Crystal, System, Functional, Remark, Isotropic ²⁹Si hyperfine coupling a [MHz], Axial ²⁹Si hyperfine coupling b (A∥ = a + 2b) [MHz]
elemental silicon, "Nbᵢ center, charge +2, spin 3/2, about Td symmetry, nucleus: Si with 4 Si at 2.36 Å, 9.73 Å from the atom with the most spin, mean of 12 alike", DD-PBE0 on HSE06 geometries, sensitive to the k-mesh; the isotropic part lacks core polarization, -0.85, -0.16